Crystal; Symmetry; Case; Method; Remark; Result
Sn2SSe3; #10; 2D form, 2 layers thick; DFT-HSE06; -; ionization energy 6.6 eV
Nb3Cr3C; #227; -; DFT-PBEsol; doubtful: the average over energy may be far from the value at the Fermi level itself, and can even change the other way; DOS near EF (about ±0.4 eV) 0.798 states/eV per atom
Ga2BAs2Sb; #44; (100)-oriented surface, 9.7 Å thick film; HSEsol+SOC; -; computed energy band gap 1.3 eV
Ca4La3YIr4Zn4; C2; -; DFT-PBEsol; -; computed energy band gap 0.0 eV
LaYAgAl; P4mm; In substituting for Al, 1 in 8; DFT-PBEsol; -; DOS near EF (about ±0.4 eV) 0.749 states/eV per atom
TlI3; Pnma; (001) surface, 4.8 Å film; HSE12; -; computed energy band gap 3.1 eV
Sc3Sb2S; #164; (10-10)-oriented surface, 13.6 Å thick film; DFT-HSE06; -; DOS near EF (about ±0.2 eV) 0.294 states/eV per atom
KMoPO5Cl; #129; (100)-oriented surface, 9.7 Å thick film; DFT (LDA); -; total magnetic moment per atom 0.1 μB/atom